Computed values

Cd-doped CuInS2 (10^19.3 cm⁻³) grown at 925 °C with an anion share of 1 and a Cu share of 1 by VASP (PBEsol with hybrid band edges) -> log10 hole carrier concentration (cm-3) 17.81, log10 of the compensating charge concentration in cm⁻³ 19.66, dopant chemical potential relative to saturation -0.268 eV
Ge, doped with 10^20.07 cm⁻³ Ga, grown at 700 °C by our DFT code (r²SCAN) -> log10 hole carrier concentration (cm-3) 20.07, solid solubility as log10(atoms/cm³) 20.82, dopant chemical potential relative to saturation -0.534 eV
Na-doped SnS (10^16.4 cm⁻³) grown at 700 °C with an anion share of 1 by VASP (PBEsol with hybrid band edges) -> log10 hole carrier concentration (cm-3) 19.87, solid solubility as log10(atoms/cm³) 20.55, dopant chemical potential relative to saturation -1.01 eV
diamond (C), doped with 10^19.6 cm⁻³ B, grown at 1100 °C by VASP (PBEsol with hybrid band edges) -> log10 hole carrier concentration (cm-3) 17.48, solid solubility as log10(atoms/cm³) 18.23, dopant chemical potential relative to saturation 0.617 eV
Ta-doped WS2 (10^18.35 cm⁻³) grown at 700 °C with an anion share of 0.6 by VASP (PBEsol) -> log10 hole carrier concentration (cm-3) 17.82, acceptor energy level 0.110 eV, dopant chemical potential relative to saturation -1.07 eV
CdTe, doped with 10^17.75 cm⁻³ As, grown at 1000 °C with anion share 0.2 by our DFT code (r²SCAN) -> log10 hole carrier concentration (cm-3) 17.85, acceptor energy level 0.0518 eV, solid solubility as log10(atoms/cm³) 20.09, dopant chemical potential relative to saturation -1.08 eV
GaP:Be (8% AlP, [Be] = 10^18.25 cm⁻³, growth temperature 850 °C, anion share 0.5) by VASP (PBEsol) -> log10 hole carrier concentration (cm-3) 18.14, acceptor energy level 0.0426 eV, log10 of the compensating charge concentration in cm⁻³ 12.36, dopant chemical potential relative to saturation -0.845 eV
4H-SiC sample with 10^20.2 aluminum impurity atoms per cubic centimeter, grown at an anion share of 0.8 and a temperature of 1900 °C by HSE06 defect energies in mass action -> log10 hole carrier concentration (cm-3) 19.21, log10 of the compensating charge concentration in cm⁻³ 17.75, dopant chemical potential relative to saturation 0.229 eV
P-doped ZnTe (10^18.3 cm⁻³) grown at 625 °C with an anion share of 0.8 by VASP (PBEsol with hybrid band edges) -> log10 hole carrier concentration (cm-3) 18.15, solid solubility as log10(atoms/cm³) 17.72, dopant chemical potential relative to saturation 0.201 eV
30% WSe2-alloyed WS2 (dopant: Nb at 10^20.55/cm³, T_growth: 1100 °C, anion share: 0.8, hydrogen pressure during growth: 10^0 bar) by our DFT code (r²SCAN) (remark: hydrogen from H2 or its compound with the anion, whichever gives it the lower chemical potential) -> log10 hole carrier concentration (cm-3) 20.55, acceptor energy level 0.101 eV, solid solubility as log10(atoms/cm³) 20.93, dopant chemical potential relative to saturation -0.277 eV
Nb-doped MoS2 (10^19.3 cm⁻³) grown at 800 °C with an anion share of 1 by VASP (PBEsol) -> log10 hole carrier concentration (cm-3) 18.78, solid solubility as log10(atoms/cm³) 20.70, dopant chemical potential relative to saturation -0.749 eV
Cu2O, doped with 10^16 cm⁻³ N, grown at 1100 °C with anion share 1 by VASP (PBEsol) -> log10 hole carrier concentration (cm-3) 20.81, solid solubility as log10(atoms/cm³) 16.30, dopant chemical potential relative to saturation -0.0817 eV
GaAs, doped with 10^20.45 cm⁻³ Zn, grown at 900 °C with anion share 0.65 by VASP (PBEsol with hybrid band edges) -> log10 hole carrier concentration (cm-3) 20.22, solid solubility as log10(atoms/cm³) 20.34, dopant chemical potential relative to saturation 0.0276 eV
Zn-doped GaP (10^19.55 cm⁻³) grown at 1000 °C with an anion share of 0.6 by our DFT code (r²SCAN) -> log10 hole carrier concentration (cm-3) 19.55, acceptor energy level 0.0431 eV, solid solubility as log10(atoms/cm³) 20.40, dopant chemical potential relative to saturation -0.452 eV
ZnSe alloyed with 48% ZnS, co-doped with 10^17.55 cm⁻³ Li and 10^16 cm⁻³ Cl and grown at 720 °C with an anion share of 1 by VASP (PBEsol) -> log10 hole carrier concentration (cm-3) 17.31, solid solubility as log10(atoms/cm³) 20.05, dopant chemical potential relative to saturation -0.173 eV
CuI, doped with 10^20.7 cm⁻³ Li and 10^19.5 cm⁻³ Ag, grown at 150 °C with anion share 1 by VASP (PBEsol with hybrid band edges) -> log10 hole carrier concentration (cm-3) 18.87, acceptor energy level 0.150 eV, log10 of the compensating charge concentration in cm⁻³ 15.34, solid solubility as log10(atoms/cm³) 21.03, dopant chemical potential relative to saturation -0.0281 eV
WSe2, doped with 10^17.1 cm⁻³ Nb, grown at 600 °C with anion share 0.3 and 10^−3.5 bar of hydrogen, annealed at 425 °C by VASP (PBEsol) -> log10 hole carrier concentration (cm-3) 17.02, acceptor energy level 0.0789 eV, dopant chemical potential relative to saturation -1.19 eV
GaSe, doped with 10^17.6 cm⁻³ Zn, grown at 800 °C with anion share 1 by VASP (PBEsol with hybrid band edges) -> log10 hole carrier concentration (cm-3) 15.61, dopant chemical potential relative to saturation -0.0368 eV
Be-doped GaAs (10^17.8 cm⁻³) grown at 850 °C with an anion share of 0.5 by our DFT code (r²SCAN) -> log10 hole carrier concentration (cm-3) 17.75, acceptor energy level 0.0202 eV, solid solubility as log10(atoms/cm³) 20.64, dopant chemical potential relative to saturation -1.28 eV
ZnSe, doped with 10^16.5 cm⁻³ N, grown at 900 °C with anion share 0 and 10^0 bar of hydrogen by VASP (PBEsol) -> log10 hole carrier concentration (cm-3) 16.31, acceptor energy level 0.0820 eV
zinc-doped GaSb with a dopant concentration of 10^19.35 cm⁻³, annealed at 425 °C after growth at 425 °C, an anion share of 0.5 and a hydrogen partial pressure of 10^−1 bar by VASP (PBEsol with hybrid band edges) -> log10 hole carrier concentration (cm-3) 19.35, acceptor energy level 0.0107 eV, log10 of the compensating charge concentration in cm⁻³ 14.2, dopant chemical potential relative to saturation -0.237 eV
GaAs, doped with 10^18.07 cm⁻³ Mg, grown at 1000 °C with anion share 0.37 and 10^−4 bar of hydrogen, annealed at 600 °C by HSE (33% exact exchange) defect energies in mass action -> log10 hole carrier concentration (cm-3) 18.03, log10 of the compensating charge concentration in cm⁻³ 12.64, dopant chemical potential relative to saturation -0.558 eV
GaAs:Be (35% AlAs, [Be] = 10^17.55 cm⁻³, growth temperature 600 °C, anion share 0.42) by VASP (PBEsol with hybrid band edges) -> log10 hole carrier concentration (cm-3) 17.48, acceptor energy level 0.0373 eV, log10 of the compensating charge concentration in cm⁻³ 12.28, dopant chemical potential relative to saturation -0.418 eV
crystal of silicon grown at 1000 °C with gallium impurities at a density of 10^19 cm⁻³ by VASP (PBEsol with hybrid band edges) -> log10 hole carrier concentration (cm-3) 19.00, log10 of the compensating charge concentration in cm⁻³ 13.07, dopant chemical potential relative to saturation -0.308 eV